Crystal  Case  Theory  Remark  Result
a-Al$_2$O$_3$/a-InGaZnO$_4$ interface with a nearby oxygen vacancy  z = 1.2 Å into a-Al$_2$O$_3$ (z = 0 at interface 1), bonding neighbors: 2 Al, 1 Ga  HISS  one site in one model; one charge is only metastable; includes a wider rearrangement of the stack; not converged with the cell's size; a lower structure may be missing; the same calculation in HSE06 missed its lab check  transition level above valence band of amorphous InGaZnO4 (+2/+1) 4.78 eV; transition level above valence band of amorphous InGaZnO4 (+2/0) 3.86 eV
W substituting for Ga together with added F near the amorphous SiO$_2$/amorphous InGaZnO$_4$ interface (structural model 2)  2.5 angstroms inside the InGaZnO$_4$ (amorphous) from interface 1  HSE06  one site in one model; the glass itself may hold the carrier; includes a wider rearrangement of the stack; this method missed its lab check  transition level above valence band of amorphous InGaZnO4 (+2/+1) 2.60 eV